Q: What does DFT-HSE06 give for Al on La's site next to interstitial H in hexagonal La2O3 (P-3m1) (charge 0, spin 1/2, about C1 symmetry, nucleus: La with 7 O at 2.33 to 2.75 Å, 3.86 Å from the atom with the most spin) (remark: this charge is never the stable one; the cell is far too small for this state; the isotropic part lacks core polarization)?
A: The eigenvalue of the ¹³⁹La hyperfine interaction tensor with the smallest absolute value is 22.4 MHz, the intermediate-magnitude principal value of the HFC tensor A(¹³⁹La) is 23.4 MHz and the principal ¹³⁹La hyperfine coupling of largest magnitude is 23.6 MHz.